Crystal & System & Theory & Remark & Result \\
\hline
amorphous In-Zn oxide (In:Zn = 1:5) & Zn atom (bonded to 4 O; 3.66 Å from the defect) at interstitial H (charge -1; as H on metal; nearest metals Zn at 1.6 Å, In at 1.9 Å, Zn at 2.2 Å, Zn at 3.1 Å and In at 3.2 Å) & LAK on r2SCAN geometries & such values missed their lab check; a learned potential made the glass; usually not the lowest form at this charge; includes a lasting rearrangement of the glass & quadrupole coupling C_Q of ⁶⁷Zn 25.4 MHz \\
a-InZnO (In:Zn = 1:1) & Zn atom (bonded to 4 O at 1.89 to 2.08 Å), defect-free, quenched sample 5 & HSE06 on r2SCAN geometries & such values missed their lab check; a learned potential made the glass & quadrupole coupling C_Q of ⁶⁷Zn -28.6 MHz \\
amorphous 1:1:2 indium-gallium-zinc oxide & Zn atom (bonded to 4 O; 3.77 Å from the defect) at an O vacancy (charge +2; the missing O was bonded to 1 Ga and 2 Zn; nearest metals Zn at 2.4 Å, Zn at 2.5 Å, Ga at 3.0 Å, Zn at 3.1 Å and Ga at 3.3 Å) & HSE06 on r2SCAN geometries & such values missed their lab check; a learned potential made the glass & quadrupole coupling C_Q of ⁶⁷Zn -25.0 MHz \\
amorphous 1:3:6 indium-gallium-zinc oxide & Zn atom (neighbours O at 1.90, 1.96, 2.03 and 2.06 Å; nearest metal Ga at 2.75 Å; 2.36 Å from the defect) at interstitial H (charge +1; as a hydroxyl; nearest metals Zn at 2.4 Å, Zn at 2.4 Å, Zn at 2.6 Å, Ga at 2.8 Å and Zn at 2.8 Å) & HSE06 on r2SCAN geometries & such values missed their lab check; a learned potential made the glass; includes a lasting rearrangement of the glass; the sign means little, as η is near 1 & quadrupole coupling C_Q of ⁶⁷Zn 23.8 MHz; field-gradient asymmetry η 0.97 \\
a-GaZnO (Ga:Zn = 1:5) & Zn atom (bonded to 4 O at 1.94 to 2.01 Å), defect-free, quenched sample 3 & DFT (r2SCAN) & such values missed their lab check; a learned potential made the glass & quadrupole coupling C_Q of ⁶⁷Zn -9.3 MHz; field-gradient asymmetry η 0.47 \\
amorphous In-Zn oxide (In:Zn = 5:1) & Zn atom (bonded to 4 O; 3.46 Å from the defect) at interstitial H (charge -1; as H on metal; nearest metals In at 1.8 Å, In at 1.9 Å, Zn at 2.2 Å, Zn at 3.5 Å and In at 3.5 Å) & LAK on r2SCAN geometries & such values missed their lab check; a learned potential made the glass; usually not the lowest form at this charge & quadrupole coupling C_Q of ⁶⁷Zn -17.2 MHz \\
a-GaZnO (Ga:Zn = 1:2) & Zn atom (bonded to 4 O; 3.47 Å from the defect) at interstitial H (charge +1; as a hydroxyl; nearest metals Ga at 2.4 Å, Zn at 2.4 Å, Zn at 2.5 Å, Zn at 2.9 Å and Zn at 3.0 Å) & DFT (r2SCAN) & such values missed their lab check; a learned potential made the glass; includes a lasting rearrangement of the glass; the sign means little, as η is near 1 & quadrupole coupling C_Q of ⁶⁷Zn 21.9 MHz; field-gradient asymmetry η 0.96 \\
amorphous In-Zn oxide (In:Zn = 1:2) & Zn atom (bonded to 4 O; 3.30 Å from the defect) at an O vacancy holding two H (charge +2; as one H on metal and a hydroxyl; the missing O was bonded to 1 In and 3 Zn; nearest metals Zn at 1.7 Å, In at 1.9 Å, Zn at 2.2 Å, Zn at 2.7 Å and In at 3.3 Å) & LAK on r2SCAN geometries & such values missed their lab check; a learned potential made the glass & quadrupole coupling C_Q of ⁶⁷Zn 26.1 MHz \\
amorphous Ga-Zn oxide (Ga:Zn = 1:1) & Zn atom (bonded to 4 O; to 3 O without the defect; 3.19 Å from the defect) at an O vacancy (charge +2; the missing O was bonded to 2 Ga and 1 Zn; nearest metals Zn at 1.8 Å, Ga at 2.0 Å, Ga at 2.4 Å, Ga at 3.0 Å and Zn at 3.2 Å) & HSE06 on r2SCAN geometries & such values missed their lab check; a learned potential made the glass & quadrupole coupling C_Q of ⁶⁷Zn 23.1 MHz \\
a-InZnO (In:Zn = 1:3) & Zn atom (bonded to 4 O at 1.91 to 2.00 Å), defect-free, quenched sample 7 & DFT (r2SCAN) & such values missed their lab check; a learned potential made the glass & quadrupole coupling C_Q of ⁶⁷Zn -15.4 MHz; field-gradient asymmetry η 0.56 \\
amorphous 2:1:3 indium-gallium-zinc oxide & Zn atom (bonded to 4 O; to 5 O without the defect; 2.32 Å from the defect) at an O vacancy (charge 0; the missing O was bonded to 3 In and 1 Zn; nearest metals In at 1.9 Å, Zn at 2.3 Å, In at 2.4 Å, In at 2.5 Å and Zn at 2.8 Å) & LAK on r2SCAN geometries & such values missed their lab check; a learned potential made the glass; it may ionize in a larger cell & quadrupole coupling C_Q of ⁶⁷Zn -20.8 MHz \\
amorphous 1:1:4 indium-gallium-zinc oxide & Zn atom (bonded to 4 O; 3.86 Å from the defect) at an O vacancy (charge +2; the missing O was bonded to 1 In, 1 Ga and 2 Zn; nearest metals Zn at 2.1 Å, Zn at 2.3 Å, Ga at 2.3 Å, In at 2.6 Å and Ga at 2.9 Å) & HSE06 on r2SCAN geometries & such values missed their lab check; a learned potential made the glass & quadrupole coupling C_Q of ⁶⁷Zn 13.4 MHz \\
amorphous 5:1:3 indium-gallium-zinc oxide & Zn atom (bonded to 4 O at 1.96 to 2.00 Å), defect-free, quenched sample 6 & DFT (r2SCAN) & such values missed their lab check; a learned potential made the glass & quadrupole coupling C_Q of ⁶⁷Zn 31.0 MHz; field-gradient asymmetry η 0.11 \\
amorphous In-Ga-Zn oxide (In:Ga:Zn = 2:1:2) & Zn atom (bonded to 4 O; 3.51 Å from the defect) at interstitial H (charge -1; as H on metal; nearest metals Zn at 1.7 Å, Zn at 1.8 Å, In at 3.0 Å, Ga at 3.0 Å and In at 3.2 Å) & DFT (r2SCAN) & such values missed their lab check; a learned potential made the glass; usually not the lowest form at this charge; the sign means little, as η is near 1 & quadrupole coupling C_Q of ⁶⁷Zn -19.9 MHz; field-gradient asymmetry η 0.90 \\
amorphous 1:2:1 indium-gallium-zinc oxide & Zn atom (bonded to 6 O; to 5 O without the defect; 2.33 Å from the defect) at interstitial H (charge -1; as a hydroxyl; nearest metals Zn at 2.3 Å, Zn at 2.4 Å, Zn at 2.6 Å, Ga at 2.8 Å and Ga at 3.5 Å) & HSE06 on r2SCAN geometries & such values missed their lab check; a learned potential made the glass; metals trap two of the electrons, and in HSE06 such forms are almost never as stable as charge +1; includes a lasting rearrangement of the glass & quadrupole coupling C_Q of ⁶⁷Zn -16.7 MHz \\
amorphous 2:3:1 indium-gallium-zinc oxide & Zn atom (bonded to 5 O; 3.64 Å from the defect) at interstitial H (charge +1; as a hydroxyl; nearest metals Zn at 2.3 Å, Ga at 2.6 Å, In at 2.6 Å, In at 2.7 Å and Ga at 2.9 Å) & LAK on r2SCAN geometries & such values missed their lab check; a learned potential made the glass; the sign means little, as η is near 1 & quadrupole coupling C_Q of ⁶⁷Zn -6.3 MHz \\